First-principles data

RPBE + defect scattering theory gives the aluminum self-interstitial in Cu3Al (Pmmn, No. 59) (with lattice parameters ordered a < b) (remark: not checked against measurements; may not be converged with the cell's size; a host atom left its site as it relaxed; may depend on the cell's size; another form has nearly the same energy) a residual resistivity in the dilute limit (averaged over directions) of 7.60 μΩ cm per at.%.

LAK + defect scattering theory predicts that the osmium self-interstitial in Os2Al3 (I4/mmm, No. 139) (remark: not checked against measurements; spin-orbit coupling would change it; another form has nearly the same energy) has a residual resistivity in the dilute limit (averaged over directions) of 102 μΩ cm per at.%.